Q: What does r²SCAN give for the gallium nitride GaN [F-43m, no. 216] (in shear on (111) along [11-2], other stresses relaxed) (remark: this method missed its lab check; another distortion may set in much earlier)?
A: The ideal shear strength (ISS) taken as the first peak in true stress is 17.8 GPa and the ideal-strength-to-shear-modulus ratio is 0.219.